Simulation summary

diamond cubic silicon, substitutional Zn atom next to a substitutional Zn atom (Zn<sub>Si</sub>–Zn<sub>Si</sub>), charge -1, spin 1/2, about C2h symmetry, nucleus: Si with 4 Si at 2.33 to 2.36 Å, 2.33 Å from the atom with the most spin, mean of 4 alike by PBEsol on HSE06 geometries (remark: probably depends on the cell's size; the isotropic part lacks core polarization) → isotropic ²⁹Si hyperfine coupling a 1.68 MHz, axial ²⁹Si hyperfine coupling b (A∥ = a + 2b) -0.82 MHz